Compound	Space group	System	Functional	Work function φ [eV]
Pd1 Sc1 Si1	P-6m2, no. 187	(11-20)-oriented surface, thickness t = 4.2 Å	PBEsol	4.19
Mo1 Pd1 V2	-	(110) thin film, around 11 angstroms thick, outermost palladium swapped out for nickel	r2SCAN	4.54
MgYSc2Zn4	R-3m	(10-10) surface, 5.4 Å film	r2SCAN	3.38
N1 Ti1 Zr1	Pmmn, no. 59	(010)-oriented surface, thickness t = 10.3 Å	r2SCAN	3.14
Au1 B2 Zr2	Cmmm, no. 65	(110)-oriented surface, thickness t = 6.1 Å	MVS	3.07
MoCo3Al2	P4/mmm	(101) surface, 10.5 Å film	r2SCAN	4.09
Nb1 Ta1 Ti1	I4mm, no. 107	(100)-oriented surface, thickness t = 4.9 Å	MGGAC	3.60
Cu4 Mn1 Te4	I-42m, no. 121	(001)-oriented surface, thickness t = 17.7 Å	HSE06	4.86